{"compound": "As4CuLa2Ni3", "space_group": "P-4m2", "system": "gold incorporated on the copper sublattice (Au_Cu), 1 in 4", "method": "DFT-HSE06", "density of states within about 0.4 eV of the Fermi level [states/eV per atom]": 0.277}
{"compound": "Ti2AlC MAX phase", "space_group": "P63/mmc", "method": "optB88-vdW", "density of states within about 0.4 eV of the Fermi level [states/eV per atom]": 0.418}